compound & space group & system & functional & remark & result \\
\hline
IGZO & No. 10 & Si–vacancy defect pair (Si_{Ga}–V_{In}), Ga and Zn ordered in rows, charge -1, spin 1/2, on the In site with 6 O at a mean 2.19 Å, about C1 symmetry, nucleus: O with 1 Zn at 2.02 Å and 2 In at 2.24 Å, with the most spin & DD-PBE0 on HSE06 geometries & - & Fermi contact hyperfine coupling a_iso of ¹⁷O -50.3 MHz; ¹⁷O axial hyperfine parameter b with A∥ = a + 2b -133 MHz; ¹⁷O quadrupole coupling constant -14.6 MHz; Voronoi spin population of the atom 0.928 electrons \\
isolated neutral Na–Mn diatomic system & - & lowest electronic state found, unrestricted calculation & scalar-relativistic r2SCAN & - & net number of unpaired electrons at 1 Å 2; net number of unpaired electrons at 1.1 Å 2; net number of unpaired electrons at 1.2 Å 4; net number of unpaired electrons at 1.3 Å 4; net number of unpaired electrons at 2.6 Å 6; net number of unpaired electrons at 2.8 Å 6 \\
CHICO(a) → CICO(a) + H(a) on the Ru(0001) facet & - & - & RPBE//rev-vdW-DF2 & probably too high; only an estimate, as no saddle converged; further bonds break past the saddle; the top lies below the separated reactants or products & barrier height from the adsorbed reactant to the transition state 0.76 eV; transition-state energy referenced to the vapor-phase reactant -1.06 eV \\
polar orthorhombic Hf0.5Zr0.5O2 (space group 29) with cation-site Sc at 6.25% and compensating O vacancies on 1.56% of the O sublattice & - & (111) film, -1% biaxial strain, Hf15Zr15Sc2O63 SQS cell, single domain, axis 1 = long axis, axis 3 ∥ P (fluorite reference) & r2SCAN+rVV10 & not checked against measurements & stress-form piezoelectric constant (e33) -1.41 C/m²; stress-form piezoelectric constant (e31) -1.05 C/m²; stress-form piezoelectric constant (e32) -1.52 C/m²; stress-form piezoelectric constant (e15) -0.14 C/m²; stress-form piezoelectric constant (e24) 0.69 C/m² \\